Computed values

Within HSE06+D3(BJ), a dangling bond on an O atom bonded to two Hf, near the interface between amorphous HfO2 and 1L WS2 (1.2 Å from interface 1 on the amorphous HfO2 side) (remark: one site in one model; a metastable level; the glass itself may hold the carrier; this method missed its lab check) is found to have a thermodynamic charge transition level ε(+1/0) relative to the valence band maximum of monolayer WS2 of 0.07 eV, a transition level below conduction band of monolayer WS2 (+1/0) of 1.99 eV, an Et − Ev (+1/0), a-HfO2 of 1.34 eV and an Ec − E(+1/0), amorphous HfO2 of 4.21 eV.